Simulation summary

- shorted metal-ferroelectric-metal structure of Pca2_1 Hf0.5Zr0.5O2(001) with Ti(0001) as top and bottom electrodes, 8 cation planes thick, ordered alloy, hcp Ti strained to fit the film, abrupt single-domain model, polarization counted from cubic fluorite, at the interface that the polarization points toward: r2SCAN+rVV10 (remark: not checked against measurements; the film became distorted at an interface; the film reconstructed here) distance from the film's outermost cations to the electrode's first plane 2.59 Å, buckling of the electrode's first plane 0.33 Å, Bader charge of the nearer half of the electrode 5.90 e/nm², mean Bader charge of the film's outermost O -1.40 e, greatest height of the film's O beyond its outermost cations 1.56 Å
- PtSSe-on-PtSe2 bilayer, AbC AbC stacked, with the PtSSe layer ordered Se-Pt-S upward, site order bottom to top, uppercase = anion, coherently strained layers: rev-vdW-DF2 (remark: not checked against measurements) valence band maximum relative to the vacuum above -5.918 eV, conduction band minimum relative to the vacuum above -5.409 eV
- N vacancy with added F near the Si3N4/Si(001) interface, 0.3 angstroms inside the Si3N4 (amorphous) from interface 1: DFT (r2SCAN) (remark: one site in one model; the defect moves or rebonds away from this site; includes a wider rearrangement of the stack; the same calculation in HSE06 missed its lab check) transition level above valence band of Si (+2/+1) 0.06 eV
- N on O's site in amorphous In-Ga-Zn oxide (In:Ga:Zn = 2:3:1), at an O site originally bonded to Ga at 1.98 Å, In at 2.14 Å, In at 2.20 Å, In at 2.28 Å, Fermi level at the conduction band minimum, against ½N2 and ½O2: HSE06 (relaxed in HSE06) (remark: a learned potential made the glass; not checked against measurements, and a related check on crystals missed; one site in one model) formation energy (charge +1) 4.65 eV
- amorphous In-Ga oxide (In:Ga = 3:1), In atom (bonded to 5 O; 3.69 Å from the defect) at interstitial H (charge -1; as H on metal; nearest metals In at 1.8 Å, In at 1.9 Å, In at 2.9 Å, In at 3.2 Å and In at 3.3 Å): DFT (r2SCAN) (remark: not checked against measurements; a learned potential made the glass; usually not the lowest form at this charge; without the cell's charged background, about 0.2 eV higher per unit of positive charge; with the core hole its sign may differ) initial-state In 1s binding-energy shift (relative to its element's mean in the defect-free film) -0.13 eV, initial-state In 1s binding-energy shift (relative to the same atom without the defect) -0.05 eV
- O-covered Ir(111) (0.25 ML, fcc sites, 2×2), C atom (in C7H9; bonded to H and 2 C; C-C 1.39 to 1.40 Å) of the adsorbed product of the step Ru(EtCp)2 → Ru(EtCp)* + EtCp*, adsorbed at a surface density of 0.98 × 10¹⁴ per cm²: r2SCAN on r2SCAN+rVV10 geometries (remark: the product may have lower forms) Bader charge of C (ground state) 0.08 e, Bader charge of C (with the core hole, counting its charge) -1.25 e, adsorbate's gain of Bader electrons with the core hole (which overstates the charge transfer) 0.84
- a free-standing (-111) film of 6 cation layers cut from monoclinic (P21/c) ZrO2, bare, doped with 2 Y for Zr and 1 O vacancy per 44 Å² cell, dopants in the second cation layer: r2SCAN on r2SCAN+rVV10 geometries (remark: not checked against measurements; includes a move of the O vacancy to the surface) solution energy (taking up bixbyite Y2O3 and giving off monoclinic ZrO2) 0.205 eV per Y, change on doping in the vacuum-level step (face near the dopants minus far face) -0.40 eV
- gas-phase dissociation W(CO)5(NMe3)⁻ → W(CO)4(NMe3)⁻ + CO: ωB97M-V//ωB97X-D3(BJ) (remark: not checked against measurements) dissociation energy at 0 K 1.16 eV
- MoO2I* on tetragonal MoSi2(110) (Mo/Si termination): r2SCAN+rVV10//rev-vdW-DF2 (remark: the same calculation in rev-vdW-DF2 missed its lab check) adsorption energy (negative if bound) -5.00 eV, formation energy (against Mo(s), HI(g), H2O(g) and H2(g)) -3.10 eV
- bilayer of WSiGeN4 (N-Si-N-W-N-Ge-N from the bottom) on MoSi2N4 in AbBcBbA BcCaCcB stacking, site order bottom to top, uppercase = anion, coherently strained layers: DFT (LDA) (remark: not checked against measurements) valence band maximum relative to the vacuum above -5.794 eV, conduction band minimum relative to the vacuum above -4.320 eV
- β-Si3N4(0001) slab capped with 6.0 OH/nm² and 6.0 NH/nm², etch step (*N)2(*NH)Si(OH) + H2O(g) + H2O(g) → (*N)2Si(OH)2···*NH2 + H2O(g) (H2O adding across the Si-N back bond (to *NH), with a second H2O as the proton's relay), supercell cross-section 1.50 nm²: r2SCAN+rVV10 (remark: the surface is metastable, as it has a lower form) zero-point correction to the activation barrier (from the adsorbed state) -0.11 eV, zero-point correction to the transition-state energy (relative to the separated reactants) 0.10 eV, zero-point correction to the co-adsorption energy of both molecules before reaction 0.21 eV, zero-point correction to the reaction energy (from the separated reactants to the separated products) 0.16 eV
- amorphous oxide with a metal composition of In:Ga:Zn = 2:1:3, Zn atom (bonded to 5 O; 3.27 Å from the defect) at an O vacancy holding one H (charge -1; as H on metal; the missing O was bonded to 2 In and 1 Ga; nearest metals Ga at 2.0 Å, In at 2.4 Å, In at 2.4 Å, Zn at 3.1 Å and Ga at 3.1 Å): LAK on r2SCAN geometries (remark: such values missed their lab check; a learned potential made the glass; it may ionize in a larger cell; metals trap two of the electrons, and in HSE06 such forms are almost never as stable as charge +1; includes a lasting rearrangement of the glass) quadrupole coupling C_Q of ⁶⁷Zn 20.1 MHz